Simulation summary

Calculations on Ag2S4SiSn (space group #31) with r²SCAN shifted to the HSE06 gap yield a refractive index at 589 nm (along a) of 3.09, a refractive index at 589 nm (along b) of 2.65 and a refractive index at 589 nm (along c) of 2.74.
Calculations on Pd6PtZn5 (space group #71) with r2SCAN meta-GGA yield a volume of 14.2 Å³ per atom.
Calculations on MgRuSi (space group #62) with r2SCAN meta-GGA yield a reflectance (450 nm) of 42 %, a reflectance (550 nm) of 51 %, a reflectance (633 nm) of 56 % and a reflectance (650 nm) of 57 %.
Calculations on Cu2SnY (space group #194) with r2SCAN meta-GGA yield an electrons per atom (filled shells, Sn 5p) of 3.3 and a band centre from the Fermi level (filled shells, Sn 5p) of -2.73 eV.